Calculated properties

When the C_Si defect 2.1 Å beneath the Sc-terminated (010) surface of ScSi (axes c < a < b) is calculated with RPBE on rescaled rev-vdW-DF2 geometries (remark: the same calculation in rev-vdW-DF2 missed its lab check on pure metals), the substitution energy (C taken from gaseous CH4 minus 2 H2, Si returned to solid Si) is 3.68 eV.